crystal & symmetry & system & functional & result \\
\hline
Be2MgZn2O5 & Cm & - & CHGNet 0.3.0 (machine-learned potential) & volume 9.9 Å³ per atom \\
TiHfCN & R3m & +2.4% uniaxial strain along [0001] & PBE & lattice constant a 3.139 Å; lattice constant c 15.77 Å; density 9.345 g/cm³; mean distance to the nearest neighbour 2.217 Å; shortest distance from Ti to its first shell of neighbours 2.184 Å; longest distance from Ti to its first shell of neighbours 2.234 Å \\
RuPtNi2Al4 & R-3m & - & WC & density of states within about 0.2 eV of the Fermi level 0.580 states/eV per atom \\
HfSn2GeO8 & Cmm2 & - & r2SCAN & hole mass (harmonic mean over directions) 1.603 m_e \\